{"compound": "PtSi", "space_group": "Pnma", "system": "free-standing 1.08 nm thick (010) film, 6 atomic layers, 300 K, current along [001]", "method": "PBEsol on rescaled r²SCAN geometries", "remark": "not checked against measurements", "ballistic conductance per width (Fermi level shifted by -0.2 eV) [G₀/nm]": 3.26, "ballistic conductance per width (Fermi level shifted by -0.1 eV) [G₀/nm]": 4.52, "ballistic conductance per width (Fermi level shifted by +0.1 eV) [G₀/nm]": 4.92, "ballistic conductance per width (Fermi level shifted by +0.2 eV) [G₀/nm]": 5.13}
{"compound": "rhodium aluminide", "space_group": "Pm3̄m", "system": "unsupported 0.77-nm-thick nanosheet with (111) faces, made, 9 atomic layers, both faces Al-terminated, 300 K, current along [1-21]", "method": "PBEsol + non-self-consistent spin-orbit coupling on rescaled r²SCAN geometries", "remark": "not checked against measurements", "ballistic conductance per width [G₀/nm]": 5.55, "ballistic conductance per cross-sectional area [×10¹⁵ S/m²]": 0.557, "ratio to the bulk's ballistic conductance per area": 1.28, "ratio to the bulk's conductivity (at the same constant relaxation time)": 1.21}
{"compound": "niobium monoarsenide", "space_group": "I4₁md", "system": "unsupported 2.36-nm-thick nanosheet with (001) faces, made, 16 atomic layers, unlike faces with the top one Nb-terminated, 300 K, current along the less conductive in-plane <100> axis", "method": "r2SCAN meta-GGA", "remark": "not checked against measurements; magnetic here, unlike the bulk, perhaps spuriously", "ballistic conductance per width (Fermi level shifted by -0.2 eV) [G₀/nm]": 8.65, "ballistic conductance per width (Fermi level shifted by -0.1 eV) [G₀/nm]": 7.07, "ballistic conductance per width (Fermi level shifted by +0.1 eV) [G₀/nm]": 5.23, "ballistic conductance per width (Fermi level shifted by +0.2 eV) [G₀/nm]": 5.01}
{"compound": "niobium metal", "space_group": "Im3̄m", "system": "unsupported 2.35-nm-thick nanosheet with (110) faces, made, 10 atomic layers, 300 K, current along [001]", "method": "RPBE on rescaled r²SCAN geometries", "remark": "not checked against measurements", "ballistic conductance per width [G₀/nm]": 51.3, "ballistic conductance per cross-sectional area [×10¹⁵ S/m²]": 1.68, "ratio to the bulk's ballistic conductance per area": 0.889, "ratio to the bulk's conductivity (at the same constant relaxation time)": 0.809}
{"compound": "nickel monosilicide", "space_group": "Pnma", "system": "unsupported 1.17-nm-thick nanosheet with (010) faces, made, 7 atomic layers, 300 K, current along [100]", "method": "r2SCAN meta-GGA", "remark": "not checked against measurements", "ballistic conductance per width [G₀/nm]": 9.00, "ballistic conductance per cross-sectional area [×10¹⁵ S/m²]": 0.597, "ratio to the bulk's ballistic conductance per area": 0.923, "ratio to the bulk's conductivity (at the same constant relaxation time)": 0.659}
{"compound": "cobalt monosilicide", "space_group": "P2₁3", "system": "unsupported 1.1-nm-thick nanosheet with (100) faces, made, 20 atomic layers, both faces Co/Si-terminated and cut 0.87 Å above the next Co/Si layer, with 5.2 F atoms/nm² adsorbed in an ordered layer on the top face, 300 K, current along the more conductive in-plane <100> axis", "method": "r2SCAN meta-GGA", "remark": "not checked against measurements; magnetic here, unlike the bulk, perhaps spuriously; functionals differ widely on its moments", "ballistic conductance per width [G₀/nm]": 3.25, "ballistic conductance per cross-sectional area [×10¹⁵ S/m²]": 0.230, "ratio to the bulk's ballistic conductance per area": 3.50, "ratio to the bulk's conductivity (at the same constant relaxation time)": 3.99, "share of the ballistic conductance in the majority spin channel [%]": 56, "ratio to the clean film's ballistic conductance (along the same crystal direction)": 0.905}
{"compound": "copper", "space_group": "Fm3̄m", "system": "unsupported 1.24-nm-thick nanosheet with (111) faces, made, 6 atomic layers, with 9 H atoms/nm² adsorbed in an ordered layer on the top face, 300 K, current along [10-1]", "method": "r2SCAN meta-GGA", "remark": "not checked against measurements", "ballistic conductance per width (Fermi level shifted by -0.2 eV) [G₀/nm]": 12.1, "ballistic conductance per width (Fermi level shifted by -0.1 eV) [G₀/nm]": 13.0, "ballistic conductance per width (Fermi level shifted by +0.1 eV) [G₀/nm]": 12.8, "ballistic conductance per width (Fermi level shifted by +0.2 eV) [G₀/nm]": 12.6}
{"compound": "ruthenium metal", "space_group": "P6₃/mmc", "system": "unsupported 0.7-nm-thick nanosheet with (101̄0) faces, made, 6 atomic layers, both faces Ru-terminated and cut 0.78 Å above the next layer, with 8.7 Cl atoms/nm² adsorbed in an ordered layer on the top face, 300 K, current along [1-210]", "method": "PBEsol on rescaled r²SCAN geometries", "remark": "not checked against measurements; functionals differ widely on its moments; the adsorbed atoms are so close that they probably repel and overlap", "ballistic conductance per width (Fermi level shifted by -0.2 eV) [G₀/nm]": 13.0, "ballistic conductance per width (Fermi level shifted by -0.1 eV) [G₀/nm]": 13.6, "ballistic conductance per width (Fermi level shifted by +0.1 eV) [G₀/nm]": 11.7, "ballistic conductance per width (Fermi level shifted by +0.2 eV) [G₀/nm]": 10.9}
{"compound": "scandium trialuminide", "space_group": "Pm3̄m", "system": "unsupported 0.47-nm-thick nanosheet with (111) faces, made, 2 atomic layers, 300 K, current along [10-1]", "method": "r2SCAN meta-GGA", "remark": "not checked against measurements", "ballistic conductance per width [G₀/nm]": 5.17, "ballistic conductance per cross-sectional area [×10¹⁵ S/m²]": 0.849, "ratio to the bulk's ballistic conductance per area": 1.49, "ratio to the bulk's conductivity (at the same constant relaxation time)": 0.763}
{"compound": "Mo", "space_group": "Im-3m", "system": "free-standing 1.78 nm thick (110) film, 8 atomic layers, with 7.1 H atoms/nm² adsorbed in an ordered layer on the top face, 300 K, current along [1-1-1]", "method": "r2SCAN meta-GGA", "remark": "not checked against measurements", "ballistic conductance per width (Fermi level shifted by -0.2 eV) [G₀/nm]": 25.0, "ballistic conductance per width (Fermi level shifted by -0.1 eV) [G₀/nm]": 26.0, "ballistic conductance per width (Fermi level shifted by +0.1 eV) [G₀/nm]": 27.2, "ballistic conductance per width (Fermi level shifted by +0.2 eV) [G₀/nm]": 29.0}
{"compound": "PtAl", "space_group": "P2₁3", "system": "unsupported 1.71-nm-thick nanosheet with (100) faces, made, 14 atomic layers, both faces Al/Pt-terminated and cut 0.92 Å above the next Al/Pt layer, 300 K, current along the more conductive in-plane <100> axis", "method": "PBEsol + non-self-consistent spin-orbit coupling on rescaled r²SCAN geometries", "remark": "not checked against measurements", "ballistic conductance per width [G₀/nm]": 4.73, "ballistic conductance per cross-sectional area [×10¹⁵ S/m²]": 0.215, "ratio to the bulk's ballistic conductance per area": 1.09, "ratio to the bulk's conductivity (at the same constant relaxation time)": 1.12}
{"compound": "cobalt metal", "space_group": "P6₃/mmc", "system": "unsupported 1.39-nm-thick nanosheet with (0001) faces, made, 7 atomic layers, 300 K, current along [1-100]", "method": "r²SCAN on rescaled PBEsol geometries", "remark": "not checked against measurements", "ballistic conductance per width (Fermi level shifted by -0.2 eV) [G₀/nm]": 16.9, "ballistic conductance per width (Fermi level shifted by -0.1 eV) [G₀/nm]": 18.3, "ballistic conductance per width (Fermi level shifted by +0.1 eV) [G₀/nm]": 20.0, "ballistic conductance per width (Fermi level shifted by +0.2 eV) [G₀/nm]": 19.2}
{"compound": "elemental silver", "space_group": "Fm3̄m", "system": "unsupported 4.03-nm-thick nanosheet with (111) faces, made, 17 atomic layers, 300 K, current along [10-1]", "method": "PBEsol + non-self-consistent spin-orbit coupling on rescaled r²SCAN geometries", "remark": "not checked against measurements", "ballistic conductance per width [G₀/nm]": 46.8, "ballistic conductance per cross-sectional area [×10¹⁵ S/m²]": 0.911, "ratio to the bulk's ballistic conductance per area": 0.985, "ratio to the bulk's conductivity (at the same constant relaxation time)": 0.934}
{"compound": "metallic rhodium", "space_group": "Fm3̄m", "system": "unsupported 1.14-nm-thick nanosheet with (100) faces, made, 6 atomic layers, with 6.9 F atoms/nm² adsorbed in an ordered layer on the top face, 300 K, current along [001]", "method": "RPBE on rescaled r²SCAN geometries", "remark": "not checked against measurements", "ballistic conductance per width [G₀/nm]": 20.6, "ballistic conductance per cross-sectional area [×10¹⁵ S/m²]": 1.38, "ratio to the bulk's ballistic conductance per area": 0.593, "ratio to the bulk's conductivity (at the same constant relaxation time)": 0.374, "ratio to the clean film's ballistic conductance (along the same crystal direction)": 0.750}
{"compound": "CoSi2", "space_group": "Fm-3m", "system": "free-standing 0.75 nm thick (110) film, 4 atomic layers, with 5 O atoms/nm² adsorbed in an ordered layer on the top face, 300 K, current along [001]", "method": "r2SCAN meta-GGA", "remark": "not checked against measurements", "ballistic conductance per width [G₀/nm]": 5.50, "ballistic conductance per cross-sectional area [×10¹⁵ S/m²]": 0.567, "ratio to the bulk's ballistic conductance per area": 0.716, "ratio to the bulk's conductivity (at the same constant relaxation time)": 0.342, "ratio to the clean film's ballistic conductance (along the same crystal direction)": 0.859}
{"compound": "nickel monoaluminide", "space_group": "Pm3̄m", "system": "unsupported 1.21-nm-thick nanosheet with (110) faces, made, 6 atomic layers, with 8.6 H atoms/nm² adsorbed in an ordered layer on the top face, 300 K, current along [1-10]", "method": "RPBE on rescaled r²SCAN geometries", "remark": "not checked against measurements", "ballistic conductance per width [G₀/nm]": 11.0, "ballistic conductance per cross-sectional area [×10¹⁵ S/m²]": 0.687, "ratio to the bulk's ballistic conductance per area": 0.689, "ratio to the bulk's conductivity (at the same constant relaxation time)": 0.541, "ratio to the clean film's ballistic conductance (along the same crystal direction)": 0.788}